First-principles data

substitutional W on an Hf site near the amorphous HfO$_{2}$/amorphous InGa$_{3}$Zn$_{2}$O$_{8}$ interface, within a-HfO$_{2}$, 0.6 Å beyond interface 2, first shell of 6 O by TASK (remark: one site in one model; one charge is only metastable; the same calculation in HSE06 missed its lab check) => Fermi level above the amorphous InGa$_{3}$Zn$_{2}$O$_{8}$ VBM at which charge states +1 and 0 have equal formation energy 2.85 eV
an O vacancy near the interface of amorphous Al2O3 on amorphous InGa3Zn2O8, 0.7 Å into the amorphous Al2O3 from interface 1, at a site bonded to 3 Al by TASK (remark: one site in one model; one charge is only metastable; a lower structure may be missing; the same calculation in HSE06 missed its lab check) => Fermi level above the amorphous InGa$_{3}$Zn$_{2}$O$_{8}$ VBM at which charge states +2 and +1 have equal formation energy 3.72 eV, Fermi level above the amorphous InGa$_{3}$Zn$_{2}$O$_{8}$ VBM at which charge states +2 and 0 have equal formation energy 3.24 eV